| formula | system | theory | remark | Bader effective charge of aluminum in the ground state [e] | net Bader charge of the core-ionized aluminum atom, core-hole charge included [e] |
|---|---|---|---|---|---|
| clean α-Al2O3(0001) | surface Al atom (bonded to 3 O, and to C of the adsorbate; 0.4 Å above the adsorbate-free surface's top heavy atom) beside reacted GaEt3 (split into C4H10Ga (on Al and O) and C2H5 (on Al)), coverage 0.73 per nm² | r²SCAN on r²SCAN+rVV10 geometries | other products may be lower | 2.45 | 2.84 |